First-principles data

PdNi8Fe2 (space group C2/m) by r²SCAN => 3d orbital population per Fe atom (occupied states) 6.6, iron 3d band centre (filled states only, Fermi level at zero) -3.53 eV, 3d orbital population per Ni atom (occupied states) 8.8, nickel 3d band centre (filled states only, Fermi level at zero) -2.25 eV, 4d orbital population per Pd atom (occupied states) 9.3, palladium 4d band centre (filled states only, Fermi level at zero) -3.68 eV
Ga3NaCs2F12 (space group R-3m) by r²SCAN => electron density-of-states effective mass 0.54 m_e, NC (300 K) 9.8e+18 cm^-3, energy difference between the first and second conduction bands 3.03 eV, mh* 11 m_e, m*_DOS,h 19 m_e, effective density of states in the valence band at 300 K 2.1e+21 cm^-3
C14H14Cl2HgN2O (space group P-1) by r2SCAN+rVV10 shifted to the HSE06 gap => index of refraction at 30° to the a-axis for a wavelength of 589 nm 1.65, RI at 589 nm (45° from the c axis) 1.96, n (λ = 589 nm, E at 36° to b) 2.49
NiMoP2 (space group P63/mmc) by r²SCAN => interband part of Im ε(ω) at a photon energy of 3 eV 16, interband part of Im ε(ω) at a photon energy of 5 eV 12